At the r2SCAN shifted to the HSE06 gap level, monoclinic Rb$_2$BiSbO$_4$ (space group C2) shows a long-wavelength limit of the optical refractive index n$_∞$ of 1.93, an ε$_{inf}$ of 3.72, an index of refraction n for 589 nm light of 2.00, a long-wavelength refractive-index anisotropy of 0.165, an optical anisotropy Δn (589 nm) of 0.190 and a ν$_d$ of 18. According to r2SCAN+U+rVV10, triclinic Fe(CO$_3$)(SO$_4$) (space group P$\bar{1}$) has an elastic modulus c$_{44}$ of 8.5 GPa, an elastic modulus c$_{55}$ of 11.8 GPa, an elastic modulus c$_{66}$ of 22.0 GPa, an elastic modulus c$_{14}$ of -1.7 GPa, an elastic modulus c$_{15}$ of -7.1 GPa and an elastic modulus c$_{16}$ of -4.8 GPa. According to r2SCAN, orthorhombic La-Mg-Fe compound La$_2$MgFe$_2$ (space group Cmmm) has a Re(ε) at 633 nm of -3.9 and an imaginary part of the relative permittivity at 633 nm of 18. At the r2SCAN level, tetragonal Pd$_6$BiTe (palladium bismuth telluride) (space group P4/mmm) shows a number of electrons in occupied 4d states per Pd atom of 9.3, a palladium 4d band centre (filled states only, Fermi level at zero) of -2.72 eV, a number of electrons in occupied 6s states per Bi atom of 1.7, a bismuth 6s band centre (filled states only, Fermi level at zero) of -11.54 eV, a number of electrons in occupied 6p states per Bi atom of 2.9 and a bismuth 6p band centre (filled states only, Fermi level at zero) of -4.76 eV.